Relaxed structures from a DFT study of Al(CH3)3 adsorbed on Mo(110) precovered with 6.2 O per nm²

They can include metastable forms and reference structures, such as a clean host or a free molecule. Learned potentials proposed many of the starting structures, and made any amorphous part.

A slab (AlC3H9Mo64O7), relaxed in rev-vdW-DF2 with the first 32 atoms held:
84
Lattice="10.9074 0 0 -3.6358 10.2836 0 0 0 25" pbc="T T F"
Mo 0 0 6
Mo 2.727 0 6
Mo 5.454 0 6
Mo 8.181 0 6
Mo -0.909 2.571 6
Mo 1.818 2.571 6
Mo 4.545 2.571 6
Mo 7.272 2.571 6
Mo -1.818 5.142 6
Mo 0.909 5.142 6
Mo 3.636 5.142 6
Mo 6.363 5.142 6
Mo -2.727 7.713 6
Mo 0 7.713 6
Mo 2.727 7.713 6
Mo 5.454 7.713 6
Mo 0.909 1.285 8.226
Mo 3.636 1.285 8.226
Mo 6.363 1.285 8.226
Mo 9.089 1.285 8.226
Mo 0 3.856 8.226
Mo 2.727 3.856 8.226
Mo 5.454 3.856 8.226
Mo 8.181 3.856 8.226
Mo -0.909 6.427 8.226
Mo 1.818 6.427 8.226
Mo 4.545 6.427 8.226
Mo 7.272 6.427 8.226
Mo -1.818 8.998 8.226
Mo 0.909 8.998 8.226
Mo 3.636 8.998 8.226
Mo 6.363 8.998 8.226
Mo 1.831 2.563 10.425
Mo 4.553 2.586 10.397
Mo 7.25 2.562 10.44
Mo 9.992 2.563 10.428
Mo 2.718 7.714 10.444
Mo 5.44 7.716 10.445
Mo 0.009 0.009 10.499
Mo 2.732 0.019 10.477
Mo 5.445 0.003 10.467
Mo 0.897 5.13 10.499
Mo 3.644 5.133 10.494
Mo 6.369 5.144 10.489
Mo 9.092 5.115 10.492
Mo -2.721 7.713 10.461
Mo -0.017 7.719 10.486
Mo 4.549 10.28 10.481
Mo 3.575 1.317 12.65
Mo 6.286 1.357 12.559
Mo 7.163 6.472 12.628
Mo 6.392 8.947 12.636
Mo 0.827 1.318 12.681
Mo 9.012 1.337 12.686
Mo 0.093 3.814 12.684
Mo 2.84 3.813 12.673
Mo 5.553 3.827 12.701
Mo 8.318 3.869 12.683
Mo 1.718 6.447 12.671
Mo 4.456 6.512 12.667
Mo -1.802 8.938 12.718
Mo 1.008 8.949 12.676
Mo 3.622 9.008 12.691
Mo -0.976 6.517 12.791
O 10.356 0.29 13.822
O 2.251 0.351 13.834
O 7.589 0.368 13.815
O 1.505 4.78 13.834
O 4.185 4.88 13.82
O 6.913 4.863 13.828
O -1.229 4.75 13.904
H 4.835 0.042 14.558
C -1.733 7.52 14.838
H -2.416 8.408 14.773
Al 0.526 7.491 14.948
H 8.524 6.663 15.079
C 0.969 9.452 15.212
H -1.257 7.737 15.829
H 1.868 9.36 15.844
H 0.114 9.8 15.818
H 0.5 5.451 16.484
H 2.093 6.229 16.524
C 1.009 6.425 16.521
H 0.749 6.929 17.466

A slab (AlC3H9Mo64O7), relaxed in rev-vdW-DF2 with the first 32 atoms held:
84
Lattice="10.9074 0 0 -3.6358 10.2836 0 0 0 25" pbc="T T F"
Mo 0 0 6
Mo 2.727 0 6
Mo 5.454 0 6
Mo 8.181 0 6
Mo -0.909 2.571 6
Mo 1.818 2.571 6
Mo 4.545 2.571 6
Mo 7.272 2.571 6
Mo -1.818 5.142 6
Mo 0.909 5.142 6
Mo 3.636 5.142 6
Mo 6.363 5.142 6
Mo -2.727 7.713 6
Mo 0 7.713 6
Mo 2.727 7.713 6
Mo 5.454 7.713 6
Mo 0.909 1.285 8.226
Mo 3.636 1.285 8.226
Mo 6.363 1.285 8.226
Mo 9.089 1.285 8.226
Mo 0 3.856 8.226
Mo 2.727 3.856 8.226
Mo 5.454 3.856 8.226
Mo 8.181 3.856 8.226
Mo -0.909 6.427 8.226
Mo 1.818 6.427 8.226
Mo 4.545 6.427 8.226
Mo 7.272 6.427 8.226
Mo -1.818 8.998 8.226
Mo 0.909 8.998 8.226
Mo 3.636 8.998 8.226
Mo 6.363 8.998 8.226
Mo -0.883 2.588 10.424
Mo 1.798 2.585 10.412
Mo 4.539 2.554 10.444
Mo 7.282 2.566 10.434
Mo -0.007 7.714 10.423
Mo 5.418 7.74 10.444
Mo 8.179 0.017 10.502
Mo 10.887 0.02 10.479
Mo -1.817 5.137 10.498
Mo 0.911 5.147 10.487
Mo 3.631 5.133 10.49
Mo 6.354 5.128 10.489
Mo 2.717 7.724 10.478
Mo 8.158 7.73 10.479
Mo -0.912 10.277 10.469
Mo 1.843 10.274 10.514
Mo 0.894 1.298 12.649
Mo 3.555 1.363 12.574
Mo 9.012 1.368 12.637
Mo 1.647 6.493 12.616
Mo 7.103 6.489 12.636
Mo -1.776 8.945 12.612
Mo 6.307 1.329 12.7
Mo 0.08 3.806 12.696
Mo 2.813 3.826 12.7
Mo 5.56 3.823 12.69
Mo 8.278 3.82 12.7
Mo 4.474 6.448 12.668
Mo -0.977 6.479 12.677
Mo 0.808 9.024 12.708
Mo 3.633 8.817 12.792
Mo 6.349 8.898 12.756
O 4.858 0.409 13.823
O 1.444 4.835 13.817
O -1.297 4.881 13.833
O 4.172 4.86 13.845
O 6.921 4.852 13.832
O -3.17 9.955 13.792
O 7.754 0.388 13.938
H 2.778 7.142 14.821
C 2.759 8.211 15.101
H 1.705 8.527 15.203
H 6.244 8.268 15.323
Al 4.082 9.825 15.576
C 5.832 9.025 16.022
H 3.094 8.083 16.162
H 6.629 9.767 16.183
H 5.735 0.927 16.453
C 6.74 0.681 16.831
H 7.269 1.633 16.996
H 5.694 8.475 16.971
H 6.617 0.208 17.818

A slab (AlC3H9Mo64O7), relaxed in rev-vdW-DF2 with the first 32 atoms held:
84
Lattice="10.9074 0 0 -3.6358 10.2836 0 0 0 25" pbc="T T F"
Mo 0 0 6
Mo 2.727 0 6
Mo 5.454 0 6
Mo 8.181 0 6
Mo -0.909 2.571 6
Mo 1.818 2.571 6
Mo 4.545 2.571 6
Mo 7.272 2.571 6
Mo -1.818 5.142 6
Mo 0.909 5.142 6
Mo 3.636 5.142 6
Mo 6.363 5.142 6
Mo -2.727 7.713 6
Mo 0 7.713 6
Mo 2.727 7.713 6
Mo 5.454 7.713 6
Mo 0.909 1.285 8.226
Mo 3.636 1.285 8.226
Mo 6.363 1.285 8.226
Mo 9.089 1.285 8.226
Mo 0 3.856 8.226
Mo 2.727 3.856 8.226
Mo 5.454 3.856 8.226
Mo 8.181 3.856 8.226
Mo -0.909 6.427 8.226
Mo 1.818 6.427 8.226
Mo 4.545 6.427 8.226
Mo 7.272 6.427 8.226
Mo -1.818 8.998 8.226
Mo 0.909 8.998 8.226
Mo 3.636 8.998 8.226
Mo 6.363 8.998 8.226
Mo 8.151 0.008 10.447
Mo 6.367 5.141 10.409
Mo 0.877 5.151 10.416
Mo -0.899 10.277 10.424
Mo 7.249 10.274 10.442
Mo 5.474 0 10.462
Mo 1.808 2.564 10.482
Mo 4.556 2.562 10.483
Mo 7.283 2.583 10.475
Mo 9.989 2.56 10.494
Mo 3.622 5.159 10.466
Mo 9.083 5.156 10.474
Mo -2.721 7.714 10.488
Mo -0.002 7.724 10.509
Mo 2.703 7.739 10.502
Mo 5.45 7.719 10.48
Mo 2.544 3.91 12.617
Mo 8.007 3.929 12.642
Mo -0.795 6.389 12.649
Mo 4.614 6.371 12.604
Mo -1.864 9.085 12.636
Mo 6.288 9.071 12.613
Mo 6.396 1.221 12.732
Mo 0.982 1.283 12.679
Mo 3.694 1.284 12.687
Mo 9.163 1.264 12.714
Mo -0.079 3.943 12.677
Mo 5.397 3.907 12.656
Mo 1.855 6.376 12.69
Mo 7.208 6.431 12.689
Mo 3.661 8.993 12.739
Mo 0.813 9.147 12.752
O -0.394 2.326 13.827
O 2.343 2.296 13.835
O 5.024 2.338 13.834
O 7.82 2.292 13.836
O 3.224 7.241 13.836
O 7.648 8.094 13.939
O -0.646 8.066 14.012
C 2.515 9.853 14.525
H 1.561 9.361 14.86
H 6.11 0.587 14.959
H 3.304 9.32 15.093
Al -1.986 7.966 15.355
H -1.436 5.415 15.605
H 1.717 0.255 15.798
C -2.041 6.165 16.141
H 7.837 5.769 16.18
C -1.997 9.621 16.403
H -2.922 9.706 16.997
H -1.157 9.635 17.119
H -1.669 6.193 17.18

A slab (AlC3H9Mo64O7), relaxed in rev-vdW-DF2 with the first 32 atoms held:
84
Lattice="10.9074 0 0 -3.6358 10.2836 0 0 0 25" pbc="T T F"
Mo 0 0 6
Mo 2.727 0 6
Mo 5.454 0 6
Mo 8.181 0 6
Mo -0.909 2.571 6
Mo 1.818 2.571 6
Mo 4.545 2.571 6
Mo 7.272 2.571 6
Mo -1.818 5.142 6
Mo 0.909 5.142 6
Mo 3.636 5.142 6
Mo 6.363 5.142 6
Mo -2.727 7.713 6
Mo 0 7.713 6
Mo 2.727 7.713 6
Mo 5.454 7.713 6
Mo 0.909 1.285 8.226
Mo 3.636 1.285 8.226
Mo 6.363 1.285 8.226
Mo 9.089 1.285 8.226
Mo 0 3.856 8.226
Mo 2.727 3.856 8.226
Mo 5.454 3.856 8.226
Mo 8.181 3.856 8.226
Mo -0.909 6.427 8.226
Mo 1.818 6.427 8.226
Mo 4.545 6.427 8.226
Mo 7.272 6.427 8.226
Mo -1.818 8.998 8.226
Mo 0.909 8.998 8.226
Mo 3.636 8.998 8.226
Mo 6.363 8.998 8.226
Mo -0.891 2.57 10.443
Mo 1.804 2.58 10.42
Mo 4.527 2.565 10.441
Mo 7.283 2.567 10.414
Mo -0.009 7.716 10.439
Mo 5.422 7.72 10.419
Mo 2.729 0 10.493
Mo 5.46 0.005 10.476
Mo 8.181 0.015 10.504
Mo 10.896 0.013 10.485
Mo 0.9 5.141 10.489
Mo 3.631 5.13 10.498
Mo 6.354 5.13 10.484
Mo 9.091 5.128 10.487
Mo 2.715 7.725 10.467
Mo 8.165 7.728 10.484
Mo 3.566 1.355 12.604
Mo 6.314 1.351 12.608
Mo 1.701 6.491 12.633
Mo 7.097 6.483 12.617
Mo 3.713 8.93 12.644
Mo 0.909 1.297 12.67
Mo 8.964 1.358 12.686
Mo 0.087 3.817 12.702
Mo 2.829 3.822 12.713
Mo 8.298 3.838 12.696
Mo 5.558 3.852 12.68
Mo -0.959 6.508 12.695
Mo 4.467 6.5 12.69
Mo 6.382 8.933 12.698
Mo -1.788 8.965 12.661
Mo 0.835 8.963 12.734
O 1.463 4.858 13.824
O 4.176 4.874 13.84
O 6.933 4.858 13.826
O -3.272 9.993 13.839
O 4.926 0.433 13.945
O -1.274 4.855 13.85
O 7.553 0.35 13.991
C -0.696 8.197 14.539
H -0.762 7.147 14.911
H 0.319 8.524 14.879
H -1.409 8.78 15.15
Al 6.223 0.404 15.353
H 2.664 8.081 15.698
H 5.393 2.8 15.922
H 7.155 2.727 16.035
C 6.233 2.157 16.235
C 2.572 8.982 16.327
H 1.661 8.869 16.938
H 3.424 8.966 17.029
H 6.156 2.042 17.329

A slab (AlC3H9Mo64O7), relaxed in rev-vdW-DF2 with the first 32 atoms held:
84
Lattice="10.9074 0 0 -3.6358 10.2836 0 0 0 25" pbc="T T F"
Mo 0 0 6
Mo 2.727 0 6
Mo 5.454 0 6
Mo 8.181 0 6
Mo -0.909 2.571 6
Mo 1.818 2.571 6
Mo 4.545 2.571 6
Mo 7.272 2.571 6
Mo -1.818 5.142 6
Mo 0.909 5.142 6
Mo 3.636 5.142 6
Mo 6.363 5.142 6
Mo -2.727 7.713 6
Mo 0 7.713 6
Mo 2.727 7.713 6
Mo 5.454 7.713 6
Mo 0.909 1.285 8.226
Mo 3.636 1.285 8.226
Mo 6.363 1.285 8.226
Mo 9.089 1.285 8.226
Mo 0 3.856 8.226
Mo 2.727 3.856 8.226
Mo 5.454 3.856 8.226
Mo 8.181 3.856 8.226
Mo -0.909 6.427 8.226
Mo 1.818 6.427 8.226
Mo 4.545 6.427 8.226
Mo 7.272 6.427 8.226
Mo -1.818 8.998 8.226
Mo 0.909 8.998 8.226
Mo 3.636 8.998 8.226
Mo 6.363 8.998 8.226
Mo 2.722 0.015 10.404
Mo 0.902 5.149 10.44
Mo 3.634 5.143 10.448
Mo 6.354 5.147 10.447
Mo -3.627 10.277 10.436
Mo 4.55 10.278 10.441
Mo -0.905 2.562 10.492
Mo 1.826 2.562 10.49
Mo 4.551 2.563 10.496
Mo 7.274 2.558 10.499
Mo 9.069 5.147 10.462
Mo -2.726 7.722 10.488
Mo -0.015 7.718 10.484
Mo 2.73 7.712 10.492
Mo 5.448 7.726 10.504
Mo 1.808 10.275 10.45
Mo -0.089 3.902 12.633
Mo 1.845 6.426 12.632
Mo 0.816 9.066 12.573
Mo 1.023 1.247 12.69
Mo 9.197 1.24 12.703
Mo 3.739 1.266 12.701
Mo 6.477 1.269 12.7
Mo 2.638 3.945 12.654
Mo 5.386 3.923 12.67
Mo 8.059 3.901 12.672
Mo -0.869 6.326 12.692
Mo 4.589 6.375 12.672
Mo 7.33 6.379 12.667
Mo -1.853 9.045 12.653
Mo 3.568 9.049 12.699
Mo 6.282 9.035 12.71
O -0.347 2.298 13.815
O 2.364 2.309 13.816
O 5.092 2.3 13.832
O 4.926 8.004 13.842
O 7.77 8.003 13.818
O 7.84 2.279 13.852
O 2.088 8.091 13.909
H 0.199 5.797 14.521
H -0.975 7.23 14.836
C -0.155 6.596 15.246
H -0.012 10.003 15.61
Al 1.437 7.812 15.716
H 3.154 5.916 16.134
H -0.6 6.002 16.062
H 5.26 0.089 16.189
C 0.818 9.621 16.234
C 2.91 6.875 16.624
H 3.832 7.48 16.623
H 0.441 9.616 17.271
H 2.674 6.641 17.675
